optB88-vdW gives MnRh2Ga4 (P4/mmm, No. 123) a density of states within about 0.4 eV of the Fermi energy of 0.517 states/eV per atom and a largest atomic spin magnetic moment of 2.482 μB.